DFT results

crystal  symmetry  system  functional  remark  electron effective mass m* [m_0]
Mg3HgZn3S7  R3m  -  r²SCAN  -  0.25
C₁₀H₈N₂S₂  P2₁/c  at 4 GPa  rVV10  doubtful  1.00